Simulation summary

compound & space group & case & theory & DOS within ~0.4 eV of EF [states/eV per atom] & spin polarisation of the electronic states near the Fermi level [%] & total magnetization of the cell [Bohr magnetons] & maximum local spin moment [Bohr magnetons] \\
\hline
FeCo5Ni12 & Cmmm & neutral Co vacancy (site 2 of 3), 36-atom cell & HSE12s & 0.285 & -26.66 & 49.22 & 3.429 \\